First-principles data

[PBEsol on HSE06 geometries] monoclinic zirconium dioxide [P2_1/c, #14], La–N complex (La_Zr–N_O), charge +1, spin 1/2, on the O site with 3 Zr at a mean 2.09 Å, about C1 symmetry, nucleus: Zr with 7 O at 2.04 to 2.31 Å, 3.15 Å from the atom with the most spin (remark: the isotropic part is numerically unsure by about 3 MHz; the isotropic part lacks core polarization): isotropic ⁹¹Zr hyperfine coupling a = -17.4 MHz